Computed values

Within HSE06, a neutral Ge vacancy in Sc4GeAsTe2 (P2/m) (32-atom cell) is found to have an electronic DOS in a window of about ±0.4 eV centered on the Fermi energy of 0.341 states/eV per atom.
Within r2SCAN+D3(BJ), cubic BaCaRuAlO₆ (F4̄3m, cubic) (remark: not the ground state) is found to have a maximum spin magnetic moment on a single atom of 1.689 μB.
triclinic Sc₁₁Ti₂Cu₁₃O₂₆ (P1̄, triclinic) (close pair) was studied in r2SCAN, where its net spin magnetisation per cell equals 2 μB and its maximum spin magnetic moment on a single atom equals 0.730 μB.
Within HSE06, a neutral La-on-Al antisite (4-fold site) in La2Pt4Al3Sn (P-4m2) (30-atom cell, from the pure elements) (remark: doubtful: it includes the strain energy of another functional's geometry) is found to have a formation energy of 0.89 eV.
Within PBE0, Ca12SnSi3O4 (Im-3m) is found to have a strong-absorption edge at α = 10 × 10⁴ cm⁻¹ of 1.203 eV, a R at 589 nm of 31.53 %, a refractive index n (λ = 589 nm) of 3.149, an optical constant k at λ = 589 nm of 1.088, a refractive index n (λ = 193 nm) of 1.292 and an optical constant k at λ = 193 nm of 1.875.
A neutral Sr vacancy (11-fold site) in Sr2PdGe2 (C2/m) (30-atom cell) was studied in PBEsol, where its electronic DOS in a window of about ±0.4 eV centered on the Fermi energy equals 0.535 states/eV per atom.
Within r2SCAN+D3(BJ), vanadium substituting for Nb in monoclinic Li₂NbO₃ (C2/m, monoclinic) (1 in 6) is found to have a calculated largest gap near EF of 2.191 eV and a calculated energy separation between the highest filled and lowest empty states of 0.649 eV.
Within r2SCAN, orthorhombic SnGe₂Si₅ (Pmm2, orthorhombic) is found to have an a-axis length of 3.977 Å, a unit cell dimension b of 3.984 Å and a unit-cell edge length c of 11.30 Å.
A neutral Te-site vacancy (VTe) (3-fold site) in a sheet of Te₂Se (48-atom cell, Se-rich) was studied in PET-OMat-S+D3(BJ) (machine-learned potential), where its formation energy equals 0.85 eV.
Within PET-MAD-S 1.6 (machine-learned potential), orthorhombic SrZn (Pnma, orthorhombic) is found to have an atomic volume of 31.2 Å^3/atom.
Al substituting for Ga (AlGa) (site 2 of 3) in orthorhombic Mg₂NiGa₈ (Cmmm, orthorhombic) (1 in 24) was studied in r2SCAN, where its substitutional energy equals 0.02 eV.
The (010) surface of TaRhGe (Pnma) (3.8 Å film) was studied in rev-vdW-DF2 (remark: doubtful: it includes the strain energy of another functional's geometry), where its γ_surf equals 2.15 J/m².
rhombohedral Sn₄P₇N (R3, rhombohedral) was studied in SG4 (remark: doubtful: it includes the strain energy of another functional's geometry), where its E_f equals 0.05 eV/atom.
Within r2SCAN+SOC, a (001)-oriented surface of tetragonal TiGaAl (I4₁/amd, tetragonal) (6.0 Å film) is found to have a work function Φ of 4.33 eV.
Within rMS-RPBEl, Sc substituting for Zr (ScZr) (site 3 of 3) in trigonal Zr₃SSe₃Te₂ (P3m1, trigonal) (1 in 12) is found to have an electronic DOS in a window of about ±0.4 eV centered on the Fermi energy of 0.193 states/eV per atom.
Within MACE-MPA-0 (machine-learned potential), tetragonal Ca₃La₄ (I4/mmm, tetragonal) is found to have a lowest Γ-point phonon frequency excluding acoustic modes (imaginary reported as negative) of 30.60 cm^-1.